Simulation summary

Compound	Symmetry	Case	Method	Remark	Result
CaGa₂SnO₆	R3̄, No. 148	-	GGA-PBEsol	-	low-frequency dielectric constant 10.9
MgLa₄Ru	F4̄3m, No. 216	Fe replacing Ru, 1 of 4 replaced	BEEF-vdW	doubtful: it includes the strain energy of another functional's geometry	ΔE_sub 1.20 eV
La2Pt4Al3Sn	P-4m2	neutral Pt vacancy (site 1 of 3), 30-atom cell, from the pure elements	rev-vdW-DF2	doubtful: it includes the strain energy of another functional's geometry	defect formation enthalpy ΔHf 2.00 eV
Y₈C₃Se₄O	R3̄m, No. 166	neutral Se-site vacancy (site 2 of 2), 32-atom simulation cell, with respect to the elemental phases	PET-OMAD-S (machine-learned potential)	-	defect formation enthalpy ΔHf 4.10 eV
Ni₇Zn₃	C2/m, No. 12	Al replacing Ni (site 2 of 4), Al doping level: 14.3%	BEEF-vdW	-	density of states N(E) averaged over approximately EF ± 0.4 eV 0.837 states/eV per atom; total spin magnetic moment of the cell 0.000 μB; highest spin magnetic moment among all atomic sites 0.000 μB
In₈PAs₆Sb	Fmm2, No. 42	neutral Li at an interstitial site, 32-atom simulation cell, with respect to the elemental phases	PET-MAD-S 1.6 (machine-learned potential)	-	defect formation enthalpy ΔHf -0.97 eV
Sc6RuP2	P31m	neutral Sc vacancy (12-fold site), 27-atom cell, from the pure elements	GGA-PBEsol	-	defect formation enthalpy ΔHf 1.69 eV
MgTi₄InN₂	P6̄m2, No. 187	O replacing N, 1 of 8 replaced	GGA-PBEsol	-	density of states N(E) averaged over approximately EF ± 0.4 eV 0.585 states/eV per atom
Ta₃WS₆Te₂	P1, No. 1	-	HSE06+D3(BJ)	-	density of states N(E) averaged over approximately EF ± 0.4 eV 0.387 states/eV per atom
Hf₂MoWO₁₀	Pm, No. 6	-	r²SCAN	doubtful	orientationally averaged effective hole mass (harmonic average) 2.791 m_e
KAgC₂	P4/mmm, No. 123	neutral Ag on the K site, 32-atom supercell	HSE	-	computed width of the largest electronic gap close to EF 2.717 eV; computed electronic gap between occupied and empty levels 2.717 eV
CuNiAl₁₂	R3̄, No. 148	-	WC	-	computed Eg 0.00 eV
SrPd₂InSn (100)	P4/nmm, No. 129	4.7 Å slab	vdW-DF-C09	-	computed Eg 0.00 eV
YPdAuAg	I-4m2	(100) surface, 8.3 Å film	MS1	doubtful: it includes the strain energy of another functional's geometry	γ_surf 1.19 J m-2
Al₃Ga₃N₂P₃As	Cm, No. 8	-	r²SCAN	-	orientationally averaged effective hole mass (harmonic average) 0.314 m_e; mixing enthalpy with respect to Cm Ga₆N₂P₃As and Cm Al₆N₂P₃As 8.710 meV atom⁻¹
Cu₂Al₃	P3̄m1, No. 164	-	BEEF-vdW	-	density of states N(E) averaged over approximately EF ± 0.4 eV 0.285 states/eV per atom